Compound; System; Theory; Remark; Result
Cl on O's site in amorphous InGaZnO4 of low density (5.53 g/cm³); at an O site originally bonded to Ga at 1.81 Å, Ga at 1.90 Å, In at 2.14 Å; HISS; "a learned potential made the glass; not checked against measurements; one site in one model; the ion has left its site, so it's more like an interstitial near a neutral vacancy"; transition level ε(+/−) measured down from the CBM -0.13 eV
clean Si(111) 2×2 surface with Si adatoms; "reaction PH3(g) → PH2* + H* (dissociative adsorption; PH2 goes to the Si rest atom and H to the Si adatom) at an adatom and the nearest rest atom (bare Si and bare Si), 1.54 nm² surface cell"; RPBE//r²SCAN+rVV10; not checked against measurements; energy change on going from the separated reactants to the product -1.43 eV